r2SCAN run on N on O's site in amorphous InGaZnO4 of low density (5.24 g/cm³), charge +1, as N bonded to an O, with O bonded to Ga at 1.94 Å, Zn at 2.11 Å, and N bonded to Ga at 1.95 Å, In at 2.13 Å, Zn at 2.45 Å (remark: a learned potential made the glass; the holes would rather be in the valence band) finished: O-N bond length = 1.536 Å, highest harmonic wavenumber of the defect's atoms, with the host held = 742 cm-1, Bader charge of that O = -0.89 e, Bader charge of that N = -0.84 e